Simulation summary

Crystal	Symmetry	Case	Method	Remark	Result
amorphous SiO2 slab bearing 4.1 OH per square nanometer of surface	-	band of the bend of OH bonded to Si (the higher in wavenumber of 2 such; one mode per cell) at the reacting site after the step O-H* + SiMe3(OEt) → O-SiMe2(OEt)* + CH4, 1.5 nm² cell	DFT-PBEsol	not checked against measurements; one small patch, and a learned potential made the glass; the product may have lower forms; rough, from few k-points	per-cell infrared absorption intensity summed over x and y in the surface plane 140 km/mol
first transition state in the aqueous cleavage of the Si-Si bond of SiH(OH)2-SiH3 (a cluster model of silicon) by water (helped by NH3)	-	3 further explicit waters, etchant at 1 mol/L, associative path; at this point: Si-O forms	B3LYP-D4/C-PCM	-	internuclear distance of the scissile Si–Si bond to the leaving group 2.342 Å; magnitude of the imaginary frequency ν‡ 69 cm^-1; forming Si–O bond distance 2.410 Å; forming bond–leaving group bond angle 77 degrees
a-In–Ga–Zn–O with cation ratio In:Ga:Zn = 3:2:1	-	O atom (bonded to 1 In, 1 Ga and 2 Zn; 3.01 Å from the defect) at interstitial H (charge -1; as a hydroxyl; nearest metals Ga at 2.4 Å, Ga at 2.5 Å, In at 2.6 Å, In at 2.9 Å and Ga at 3.3 Å)	HSE06 on r2SCAN geometries	such values missed their lab check; a learned potential made the glass; metals trap two of the electrons, and in HSE06 such forms are almost never as stable as charge +1	¹⁷O quadrupole coupling constant (C_Q) -2.44 MHz
reaction AlH(acac)* → Al(acac)* + H* on Al/Cu-terminated θ-CuAl2(101)	-	acac: acetylacetonate	RPBE//rev-vdW-DF2	the top lies below the separated reactants or products	ETS − EIS, with the adsorbed reactant as initial state -0.11 eV
elemental silicon	Fd-3m, cubic	(111) cleavage through a layer of interstitial Ni, 1.95 Ni per nm² or 1 per 4 primitive cells of the plane, neutral cell, cut between atomic planes 2.36 Å apart	DFT-r2SCAN	not checked against measurements	change in rigid work of separation per Ni atom relative to the pure crystal 0.43 eV; maximum traction under rigid separation 20.5 GPa; relative change in peak traction with respect to the pure crystal -8.0 %
In2O3 with an amorphous structure	-	O atom (bonded to 4 In; 2.78 Å from the defect) at an O vacancy with one H 2.6 Å away (charge -1; as H on metal; the missing O was bonded to 4 In; the metals nearest to the vacant site are In at 1.8 Å, In at 2.1 Å, In at 2.3 Å, In at 3.0 Å and In at 3.9 Å)	HSE06 on r2SCAN geometries	such values missed their lab check; a learned potential made the glass; it may ionize in a larger cell; metals trap two of the electrons, and in HSE06 such forms are almost never as stable as charge +1	¹⁷O quadrupole coupling constant (C_Q) 3.35 MHz
reaction Ru(cyclo[CCHCHCHCH])(Cp)* → Ru(Cp)* + cyclo[CCHCHCHCH]* on Ru(0001)	-	-	harmonic transition-state theory on optB88-vdW//rev-vdW-DF2	the same calculation in rev-vdW-DF2 missed its lab check on barriers; an adsorbate's ring lies on the surface, and has nearly left its metal	log10(k1/s⁻¹), forward step, T = 200 °C 5.1; log10(k1/s⁻¹), forward step, T = 300 °C 6.5; log10(k1/s⁻¹), forward step, T = 400 °C 7.5
short-circuited TiC(111)/Pca2_1-HfO2(001)/TiC(111) heterostructure with each electrode terminated by its C plane	-	8 cation planes thick, rock-salt TiC strained to fit the film, single domain, polarization counted from cubic fluorite	r2SCAN+rVV10	not checked against measurements; an electrode reconstructed; an interface reacted	out-of-plane internal field E_int in the film (positive if parallel to the polarization) 6.8 MV/cm